Ta2SnGeO8 (I-4)
functional: MACE-MPA-0 (machine-learned potential)
remark: doubtful: the cell and its end members may not have kept one structure
energy of mixing from Sn3GeO8 and Ta3GeO8 in the I-42m structure: -60.11 meV/atom